Simulation summary

1. gas-phase dissociative ionization e⁻ + VH(OEt)3 → VH(OEt)2 + OEt⁺ (rearranged) + 2 e⁻: r2SCAN-D4//ωB97X-D3(BJ) (remark: not checked against measurements) thermochemical threshold energy at 0 K 9.95 eV
2. gas-phase dissociative electron attachment e⁻ + Ge(OH)(OtBu) → Ge(OH)⁻ + OtBu: CCSD(T)//ωB97X-D3(BJ) (remark: not checked against measurements) thermochemical threshold energy at 0 K 3.54 eV
3. the gas-phase dissociative electron attachment e⁻ + Te(NH2)(NEt2) → Te(NEt2)⁻ + NH2: CCSD(T)//ωB97X-D3(BJ) (remark: not checked against measurements) thermochemical threshold energy at 0 K 0.49 eV
4. gas-phase dissociative ionization e⁻ + SeMePh → SePh⁺ + CH3 + 2 e⁻: ωB97M-V//ωB97X-D3(BJ) (remark: not checked against measurements) thermochemical threshold energy at 0 K 10.72 eV